With harmonic transition-state theory on r2SCAN+rVV10//rev-vdW-DF2, we obtain for the reaction Si(CH3)(OC(CH3)(CHC(CH3)(O)))* → acac* + SiCH3* on Co(0001) (acac: acetylacetonate) (remark: the same calculation in rev-vdW-DF2 missed its lab check on barriers) a log10 of the forward rate coefficient in s⁻¹ at 200 °C of 5.3, a log10 of the forward rate coefficient in s⁻¹ at 300 °C of 6.6, a log10 of the forward rate coefficient in s⁻¹ at 400 °C of 7.5 and a log10 of the backward rate constant in site⁻¹ s⁻¹ at 300 °C and unit coverages of 8.4. With r2SCAN+rVV10, we obtain for orthorhombic Pca2₁ HfO2 ((101) film at +2% biaxial strain, uniform polarization reversal with oxygen crossing the cation planes, through Pbcm) (remark: not checked against measurements) an energy barrier to polarisation reversal, ΔEb of 199.0 meV per formula unit, a Ps along c (ΔP/2) of 70.8 μC/cm2 and a spontaneous polarization along the film normal of 50.1 μC/cm2. With a mean-field microkinetic model on optB88-vdW//rev-vdW-DF2 (worse than guessing on published processes), we obtain for thermal ALD of Ru on Ru(10-11) from RuO4, then Si2H6 (doses: 10 Pa for 2 s then 100 Pa for 10 s, with 5 s purges) (remark: this model missed its lab check; no growth of Ru, with solid SiO2 favoured; that may be false, as this functional puts deposition too far uphill) a net per-cycle Ru growth at 100 °C of 0.00 atoms/nm², a net per-cycle Ru growth at 200 °C of 0.00 atoms/nm² and a net per-cycle Ru growth at 300 °C of 0.00 atoms/nm². With rev-vdW-DF2, we obtain for the reaction CH3N(CH2)CH2* + O* → CH3N(CH)CH2* + OH* on Mo(110) (remark: not checked against measurements) a reaction energy for separately adsorbed reactants and products of 0.73 eV. Calculations on the reaction Si-O + HF → Si-F + H-O of one molecule with one Si-O bond in amorphous SiO2 (at one 1.62 Å bond picked for a low transition state, with the attacked Si bonded to 4 O, and the leaving O to 2 Si at an angle of 128° to the bond, in the product) with r2SCAN+rVV10 (remark: a learned potential made the glass) yield a distance of the departing oxygen atom from the attacked silicon atom of 3.72 Å, a distance of the molecule's fluorine atom from the attacked silicon atom of 1.59 Å, a F–H distance (F from the molecule, H the transferred atom) of 1.69 Å and an O···H distance (leaving atom to transferred atom) of 0.96 Å. Calculations on an O atom (bonded to 2 In and 1 Zn; 3.01 Å from the defect) at an O vacancy holding one H (charge -1; as H on metal; the missing O was bonded to 2 In and 1 Ga; nearest metals Ga at 1.6 Å, In at 2.1 Å, In at 2.7 Å, Ga at 3.5 Å and Ga at 3.6 Å) in melt-quenched amorphous InGaZnO4 (quench rate 270 K/ps) with r2SCAN meta-GGA (remark: not checked against measurements; a learned potential made the glass; it may ionize in a larger cell; metals trap two of the electrons, and in HSE06 such forms are almost never as stable as charge +1; without the cell's charged background, about 0.2 eV higher per unit of positive charge; with the core hole its sign may differ) yield an initial-state ΔBE(O 1s) vs. the O mean in the defect-free film of -0.46 eV and an initial-state O 1s core-level shift (CLS) from the same atom's binding energy in the pristine structure of -0.08 eV. With rev-vdW-DF2, we obtain for the adsorbed Ta(NH2)F3 species on the N-terminated (10-11) facet of ε-phase TaN (remark: this method missed its lab check) a formation energy relative to Ta(s), HF(g), NH3(g) and H2(g) of -7.19 eV. Calculations on WCl3Br⁻ formation by electron attachment to gas-phase WCl3Br2 with loss of a neutral bromine atom with PBE0-D3(BJ)//ωB97X-D3(BJ) (remark: not checked against measurements) yield a thermodynamic energy threshold E_thr at 0 K of -0.02 eV.